SnPbC2Si12 (No. 160) by GFN1-xTB (tight binding) → highest zone-centre vibration of the computed cell 495.3 cm⁻¹, energy of mixing from SnCSi6 and PbCSi6 in the R3m structure -0.475 meV/atom
ordered In0.5Ga0.5N (No. 115) by PET-MAD-S 1.6 (machine-learned potential) → highest zone-centre vibration of the computed cell 626.3 cm⁻¹, energy of mixing from GaN and InN in the F-43m structure 50.04 meV/atom
ordered Al0.25Ga0.75Sb (No. 215) by SevenNet-l3i5 (machine-learned potential) → highest zone-centre vibration of the computed cell 259.4 cm⁻¹, energy of mixing from GaSb and AlSb in the F-43m structure 0.387 meV/atom
Al2Ga2P3As (No. 38) by GGA-PBEsol → highest zone-centre vibration of the computed cell 433.5 cm⁻¹, energy of mixing from Ga4P3As and Al4P3As in the Amm2 structure 4.195 meV/atom
AlGe2TaO8 (No. 119) by SevenNet-0 (machine-learned potential) → highest zone-centre vibration of the computed cell 964.5 cm⁻¹
In4PN3 (No. 215) by MACE-MPA-0 (machine-learned potential) → highest zone-centre vibration of the computed cell 472.5 cm⁻¹, energy of mixing from InP and InN in the F-43m structure 82.05 meV/atom
HgZnSeSO8 (No. 6) by SevenNet-l3i5 (machine-learned potential) → highest zone-centre vibration of the computed cell 1102 cm⁻¹
BaPbZrSnO6 (F-43m) by SevenNet-l3i5 (machine-learned potential) → highest zone-centre vibration of the computed cell 769.1 cm⁻¹